DFT results

orthorhombic Cs2SiAsP [Ima2, No. 46] / PBEsol / mean atomic volume: 33.5 Å3/atom
tetragonal Mg4CdS5 (100) [I-4m2, No. 119], 4.0 Å thick film / r2SCAN+rVV10 / CBM depth below vacuum: 3.11 eV
rhombohedral ScIn2GaO6 [R3, No. 146], neutral In antisite on the Ga site (InGa), pure-element reservoirs, 40-atom supercell / PBE (remark: doubtful: it includes the strain energy of another functional's geometry) / E_f: 1.10 eV
monoclinic AgS (010) [C2/c, No. 15], 8.5 Å thick film / PBEsol / surface formation energy: 0.79 J/m2
rhombohedral Sb2SeTe2 [R-3m, No. 166], two-dimensional (2D) nanosheet, thickness 1 layer / r2SCAN+D4 (remark: doubtful) / ionization energy: 5.01 eV
hexagonal lanthana (0001), 12.4 Å thick film / revPBE / ionization energy: 5.28 eV
NbW2MoS8 [P-6m2] / GFN1-xTB (tight binding) (remark: doubtful: it relaxed to a cell whose proportions differ from the given one's by over 8%) / bulk modulus B: 59 GPa
ilmenite-type manganese metagermanate, Sn substitutional on Ge (SnGe), substitution level 1/8 / r2SCAN / total magnetic moment per cell: 0.001 μB / maximum spin magnetic moment on a single atom: 4.514 μB
rhombohedral GaAl3O6 (11-20) [R-3, No. 148], 9.7 Å thick film / PBE+D3(BJ) / ionization energy: 7.39 eV
trigonal CdMgZn2S4 [P3m1, No. 156], neutral Mg antisite on the S site (MgS) (next to 1 Mg and 3 Zn), pure-element reservoirs, 32-atom supercell / MACE-MPA-0 (machine-learned potential) / E_f: 3.81 eV
monoclinic Hf2ZrS6 [C2/m, No. 12], two-dimensional (2D) nanosheet, thickness 1 layer / PBEsol / ionization energy: 6.35 eV
Ni2Si [Pnma], (100) surface, 10.0 Å film / PBE / DOS within ~0.2 eV of EF: 0.503 states/eV per atom
trigonal TaTi3Se8 [P-3m1, No. 164] / optB88-vdW / DOS within ~0.4 eV of EF: 0.369 states/eV per atom
4H-silicon carbide, neutral Si antisite on the C site (SiC) (site 1 of 2), 32-atom supercell / PBEsol / average outward relaxation of the first-neighbor shell around the defect: 0.224 Å / maximum host-atom displacement: 0.291 Å
orthorhombic SiWO4 (100) [Cmmm, No. 65], 9.5 Å thick film / PBEsol / average nearest-neighbor distance: 1.821 Å / slab thickness d between the centres of the outermost atoms: 8.856 Å / separation of the closest pair of atoms: 1.660 Å
Pb2O3 [P21/c], (010) surface, 5.8 Å film / PBE / CBM depth below vacuum: 4.41 eV
Pt2Mo-type VNi2 (010) [Immm, No. 71], 8.8 Å thick film / MACE-MPA-0 (machine-learned potential) / surface formation energy: 2.88 J/m2
monoclinic FeCo2Pd3 [Cm, No. 8] / PBEsol / mean separation ⟨d⟩ between cobalt and its 12 closest neighbors: 2.620 Å / mean separation ⟨d⟩ between palladium and its 12 closest neighbors: 2.650 Å
cubic Ca2OsH6 [Fm-3m, No. 225] / PW91 (remark: doubtful) / hole effective mass mh* harmonically averaged over directions: 5.747 m_0
rhombohedral GeBiSbTe4 [R3m, No. 160] / GLLB-SC / hole effective mass mh* harmonically averaged over directions: 0.080 m_0
tetragonal GaAl2As3 (100) [I-4m2, No. 119], 4.0 Å thick film / PBE / ionization energy: 5.48 eV
monoclinic HfSnO4 [P2_1/c, No. 14] / MACE-MPA-0 (machine-learned potential) / mean atomic volume: 12.7 Å3/atom
La3ScO6 [Amm2], F substituting for O (next to 5 La, 2 O and 1 Sc), 16.7% F / LDA / total magnetic moment per cell: 0.955 μB / maximum spin magnetic moment on a single atom: 0.335 μB
germanium-I (001), 7.1 Å layer with hydrogen surface passivation / optB88-vdW / ionization energy: 5.11 eV